La2Ir (space group Pnma) by revTPSS -> magnetization M 0.00 μB/atom
Be3BPON4 (space group P21) by r²SCAN+rVV10 -> magnetization M 0.00 μB/atom
CuMg₃₀MnO₃₂ (space group P4/mmm) by r²SCAN+U (remark: the magnetic order is undecided) -> magnetization M 0.06 μB/atom
Cs₁₂Ag₆Bi₅AuCl₃₆ (space group C2/m) by HSEsol -> magnetization M 0.00 μB/atom
In2Te (space group Immm) by PBEsol -> magnetization M 0.00 μB/atom
TiNiPd₂ (space group P4/mmm) by r²SCAN -> magnetization M 0.00 μB/atom
Mg2Ni3P (space group R-3m) by r²SCAN -> magnetization M 0.00 μB/atom
FeAsO₄ (ferric arsenate) (space group P1̄) by r²SCAN+U+rVV10 -> magnetization M 0.00 μB/atom
Ba₆Sb₂O (space group I4/mcm) by r²SCAN -> magnetization M 0.22 μB/atom
Ga₉Ge₂BiAs₆ (space group Imm2) by r²SCAN -> magnetization M 0.00 μB/atom
Mg₂₆SnAs₁₈ (space group R3̄m) by r²SCAN+rVV10 -> magnetization M 0.00 μB/atom
RuIr₂Zn₉ (space group P6₃/mmc) by r²SCAN -> magnetization M 0.00 μB/atom
BaPt₂Au₃ (space group P6/mmm) by r²SCAN -> magnetization M 0.00 μB/atom
LaI2Cl (space group Cmcm) by r²SCAN+rVV10 -> magnetization M 0.00 μB/atom
LaNiO₃ (space group Pbcm) by r²SCAN -> magnetization M 0.00 μB/atom
Mn₂FeN₃ (space group Cmcm) by r²SCAN -> magnetization M 0.00 μB/atom
Hf₂B₂O₇ (space group P1̄) by r²SCAN -> magnetization M 0.00 μB/atom
Mg₃Rh₂Pd₂Pb (space group P4/mmm) by r²SCAN -> magnetization M 0.00 μB/atom
LaTaO₄ (lanthanum tantalate) (space group Cmc2₁) by r²SCAN -> magnetization M 0.00 μB/atom
La3GeC (space group Pm-3m) by r²SCAN+rVV10 -> magnetization M 0.00 μB/atom
HoAlO₃ (holmium aluminate) (space group Pnma) by r²SCAN (remark: 4f moments left out) -> magnetization M 0.00 μB/atom
Sc2Hf2N3F2 (space group R-3m) by r²SCAN -> magnetization M 0.00 μB/atom
BaZnAsF (space group P4/nmm) by r²SCAN -> magnetization M 0.00 μB/atom
CaThN₂ (space group R3̄m) by r²SCAN -> magnetization M 0.00 μB/atom
Zn3W3O8 (space group P63mc) by r²SCAN -> magnetization M 0.00 μB/atom
LiCu₄O₈ (space group C2/m) by r²SCAN -> magnetization M 0.00 μB/atom
Ca16CeSi7O32 (space group Pm) by PBE0 -> magnetization M 0.00 μB/atom
MgHfIr₂ (space group Fm3̄m) by r²SCAN -> magnetization M 0.00 μB/atom
Rb₂ZnSiH₆ (space group R3̄m) by r²SCAN -> magnetization M 0.00 μB/atom
TiMoTe₄ (space group C2/m) by r²SCAN+D4 -> magnetization M 0.00 μB/atom
Hf₄PtC₃ (space group P6₃/mmc) by r²SCAN -> magnetization M 0.00 μB/atom
LiHg32Be6MoSe40 (space group P-4) by r²SCAN+rVV10 -> magnetization M 0.03 μB/atom